crystal  system  functional  remark  energy change from the stoichiometric interface (relative to N2 and O2 at 0 K, uncorrected) [eV per N replaced]
(0001)-oriented wurtzite Al0.67Sc0.33N between shorted (111)-oriented platinum electrodes  8 cation planes thick, ordered alloy with zigzag chains of the rarer cation, fcc Pt strained to fit the film, abrupt single-domain model, with 1/3 N removed and 1/3 O added for each outermost cation at its top interface, polarized toward the top interface  PBEsol on r²SCAN+rVV10 geometries  not checked against measurements; includes any change in the interface's reconstruction  -3.49